DFT results

Hf₃W₂Ti₃Si₈ (space group Pm) | vdW-DF2 | average DOS within approximately ±0.4 eV of the Fermi level 0.536 states/eV per atom
(100) MnPdNiGa surface (space group I-4m2), 5.7 Å thick film | MGGAC | workfunction 4.37 eV
SrH4N2 (space group Fddd), Sc substituting for Sr, 1 in 4 | DD-RSH-CAM (remark: doubtful) | net spin magnetic moment per cell 0.500 Bohr magnetons | largest local spin magnetic moment μ_spin 0.014 Bohr magnetons
Cu₂Sn₃, (0001) film, thickness ~8 Å, Ag replacing the outermost Cu atoms | PBEsol | workfunction 3.95 eV